Crystal; Symmetry; System; Functional; Remark; Result
3C-GaP; -; H_i, spin magnetic moments of 1 and 0 μB in charge states 0 and -1, respectively, metastable in charge state -1; HISS; "one charge is never the lowest (negative U); such values missed their lab check"; "vertical emission energy if radiative (electron capture at charge 0) 0.36 eV; vertical photoionization energy (electron release from charge -1) 0.93 eV; vertical emission energy if radiative (hole capture at charge -1) 1.61 eV; vertical photoionization energy (hole release from charge 0) 2.19 eV"
SiC; P63mc; Cu on Si's site at the C core of the basal 90° Shockley partial, 4H polytype, Burgers vector 1/3⟨1-100⟩, line along ⟨11-20⟩, glide plane (0001), core structure: glide set, with the single-period reconstruction, one defect per 12.3 Å of line; dielectric-dependent r2SCAN hybrid on r2SCAN geometries; the same calculation in r2SCAN missed its lab check in Si; binding energy to the dislocation (positive if they attract, Fermi level at mid-gap, charge 0 at the core and -1 in the bulk) 1.20 eV
non-crystalline Ga-Zn oxide of metal composition Ga:Zn = 1:2; -; O atom (neighbours Ga at 1.89 Å (which has 4 O), Ga at 1.90 Å (4 O), Zn at 2.07 Å (4 O)), defect-free, melt-quenched sample 7, broadened by 1 eV, energy scale aligned to the experimental peak of ZnO; r2SCAN with a full core hole; "such values missed their lab check; a learned potential made the glass"; "onset of the O K-edge absorption (where the cross-section reaches 0.25 Mb) 532.49 eV; centroid of the O K-edge absorption (over 528 to 548 eV) 538.47 eV; peak energy of the O K-edge absorption (1st of 3 peaks) 534.2 eV; peak energy of the O K-edge absorption (2nd of 3 peaks) 537.0 eV; peak energy of the O K-edge absorption (3rd of 3 peaks) 546.7 eV"
aqueous cleavage of the Ge-O bond of Ge(GeH3)3-OH (a cluster model of germanium) by acid hydrolysis with H3O⁺; -; with 3 extra explicit water molecules and 1 M etchant, via an associative route; ωB97M-V/SMD//B3LYP-D4; "this method missed its lab check; the vibrations don't confirm a saddle"; Gibbs energy of the second transition state relative to the separated reactants (Ge-O breaks and H transfer, 25 °C) 32.0 kJ/mol
a-In–Ga–Zn–O with cation ratio In:Ga:Zn = 4:1:1; -; "In atom (bonded to 5 O; 2.69 Å from the defect) at interstitial H (charge -1; as a hydroxyl; nearest metals In at 2.6 Å, In at 2.7 Å, In at 2.8 Å, Zn at 3.2 Å and In at 3.2 Å)"; r2SCAN meta-GGA; "not checked against measurements; a learned potential made the glass; it may ionize in a larger cell; metals trap two of the electrons, and in HSE06 such forms are almost never as stable as charge +1; without the cell's charged background, about 0.2 eV higher per unit of positive charge; with the core hole its sign may differ"; "initial-state In 1s binding-energy shift (relative to its element's mean in the defect-free film) 0.59 eV; initial-state In 1s binding-energy shift (relative to the same atom without the defect) 0.23 eV"
bare (10-10) β-Si3N4; -; "C atom (in C5H7O2; bonded to O and 2 C; one of 2 alike) of reacted acetylacetone (enol) (split into C5H7O2 (on Si) and H (on N)), coverage 0.76 × 10¹⁴ cm⁻²"; HSE06 ΔSCF on r2SCAN+rVV10 geometries; "its lab check passed, but had no case like this; other products may be lower; less sure, as electrons probably drifted into a level that the hole pulls down"; core-level C 1s binding energy (from the vacuum level of the adsorbate-free surface, calibrated to one measured line) 293.03 eV
adsorbed Al(CH3)3 splitting into adsorbed Al(CH3)2 and CH3 on the η2-CuAl(001) slab (Al/Cu-terminated, axes b < c < a); -; -; harmonic transition-state theory on r2SCAN+rVV10//rev-vdW-DF2; the same calculation in rev-vdW-DF2 missed its lab check on barriers; "log10 of the forward rate constant in s⁻¹ (200 °C) 11.6; log10 of the forward rate constant in s⁻¹ (300 °C) 11.9; log10 of the forward rate constant in s⁻¹ (400 °C) 12.0; log10 of the backward rate constant in s⁻¹ (300 °C, per site at unit coverages) 10.0; log10 of the reaction probability per collision from the gas (300 °C) 0.0"
amorphous In-Ga-Zn oxide (In:Ga:Zn = 2:1:3); -; O atom (bonded to 1 In and 3 Zn at 1.88 to 2.17 Å), defect-free, quenched sample 4; LAK on r2SCAN geometries; "such values missed their lab check; a learned potential made the glass"; quadrupole coupling C_Q of ¹⁷O -2.04 MHz
fluorinated (-111) surface of monoclinic HfO2 with 18.3 F atoms per nm²; -; O atom (bonded to 2 O) of intact adsorbed O3, coverage 0.76 × 10¹⁴ cm⁻²; r2SCAN ΔSCF on r2SCAN+rVV10 geometries; "its lab check passed, but had no case like this; the surface is metastable, as it has a lower form; functionals disagree widely"; initial-state part of the O 1s shift (relative to the substrate's own line) 7.59 eV
F-terminated α-Al2O3(0001) (15.3 F/nm²); -; ligand transfer F* + CCl4 → Cl* + CFCl3, which hands Cl to a top Al atom (originally bonded to 3 O and 3 F), lateral cell area of 1.37 nm²; HSE06-D3(BJ)//r2SCAN+rVV10; "r2SCAN+rVV10 missed its lab check on barriers; a lower path may exist; a surface atom is also pulled from its site; its electronic state is in doubt"; reverse barrier (from the adsorbed products) 0.47 eV
a-In–Ga–Zn–O with cation ratio In:Ga:Zn = 5:1:6; -; "O atom (bonded to 2 In and 2 Zn; 3.30 Å from the defect) at an O vacancy (charge 0; the missing O was bonded to 2 In and 2 Zn; nearest metals In at 1.6 Å, In at 1.9 Å, Zn at 2.3 Å, Zn at 2.7 Å and Zn at 2.9 Å)"; r2SCAN meta-GGA; "not checked against measurements; a learned potential made the glass; with the core hole its sign may differ"; "initial-state O 1s binding-energy shift (relative to its element's mean in the defect-free film) -0.17 eV; initial-state O 1s binding-energy shift (relative to the same atom without the defect) -0.19 eV"
rutile SnO2, clean (110) surface; -; ordered monolayer of the sulfonic acid C4H10O3S (R-SO3H → RSO3* + H*, R = butyl, H* on a surface anion), coverage 3.11 molecules nm⁻², 2 per surface cell; rev-vdW-DF2; "this kind of calculation missed its lab check; sensitive to the slab's thickness; such tilts were far too large"; mean tilt of the tails from the surface normal 63 degrees
GaN; P63mc; Co substituting for Ga at an a-type threading edge dislocation (TED), Burgers vector 1/3⟨11-20⟩, line along [0001], glide plane (1-100), core structure: 8 ring, one defect per 10.4 Å of line; r2SCAN meta-GGA; -; "distance from Co to its nearest atom (at the core, charge -1) 2.02 Å; Löwdin charge of Co (at the core, charge -1) 1.24 e; Hirshfeld moment of Co (at the core, charge -1) 2.57 μB; distance of its best site from the core's centre (charge -1) 2.4 Å; excess Voronoi volume of its best site in the clean core (charge -1) 15.6 %"
NiAl; Pm-3m; randomly placed Sn atoms on Al sites, 11.8 per 100 lattice sites, or 24% of the Al sites; LDA on PBEsol geometries; -; density of states at the Fermi level 0.34 states/(eV atom)
diamond-cubic Ge; Fd-3m; Cd_Ge, at the measured lattice, charge -1, spin 1/2, about Cs symmetry, nucleus: Ge with 4 Ge at 2.43 to 2.46 Å, 6.28 Å from the atom with the most spin; HSE06 hybrid DFT; "probably depends on the cell's size; sensitive to the k-mesh; the isotropic part lacks core polarization"; "principal ⁷³Ge hyperfine value (smallest in size) -0.78 MHz; principal ⁷³Ge hyperfine value (middle in size) -0.82 MHz; principal ⁷³Ge hyperfine value (largest in size) -3.83 MHz"
(001)-oriented polar orthorhombic Hf0.5Zr0.5O2 (space group Pca2_1) between short-circuited (110)-oriented tungsten electrodes; -; 8 cation planes thick, ordered alloy, bcc W strained to fit the film, abrupt single-domain model, polarization counted from cubic fluorite, with Sr in place of all the outermost cations and 1 O removed for each outermost cation at its top interface, polarized away from the top interface; LDA on r2SCAN+rVV10 geometries; not checked against measurements; out-of-plane electric field in the film (negative if it opposes the polarization) 5.5 MV/cm